CrPd₃Au in C2/c (spins ferromagnetic) was studied in DFT (r2SCAN), where its calculated bandgap equals 0.00 eV. Fe₄Pt₆CoNi in P4/mmm (at 6 GPa) was studied in hybrid DFT (HSE06), where its calculated bandgap equals 0.00 eV. Ir₈Ni in I4/mmm was studied in r²SCAN+rVV10, where its calculated bandgap equals 0.00 eV. Within DFT (r2SCAN), SnSi₃ in Pmmn is found to have a calculated bandgap of 0.48 eV. Within DFT-PBEsol, AmP in Fm-3m is found to have a calculated bandgap of 0.00 eV. Within DFT (r2SCAN), Ir₄HgGa₃ in P4/mmm (on the lattice of Ir4ZnGa3) is found to have a calculated bandgap of 0.00 eV. Within HISS+SOC, Au₆InSb in Pmm2 (+3% uniaxial strain along [100]) is found to have a calculated bandgap of 0.00 eV. Y₂SiCrO₈ in I-4 was studied in hybrid DFT (HSE06), where its calculated bandgap equals 2.21 eV.